r2SCAN predicts that α-YSF (P4/nmm) has a calculated band gap of 1.78 eV.
HSE06 predicts that KRbNaHoF6 (P42/mmc) has a net spin moment of 0.40 μ_B/atom.
r2SCAN predicts that monoclinic KLiMnO2 (C2/m) (FM state) has a cell volume per atom of 13.5 Å³/atom.
SevenNet-l3i5 (machine-learned potential) gives monoclinic TaNbCN (C2) a compression modulus of 292 GPa.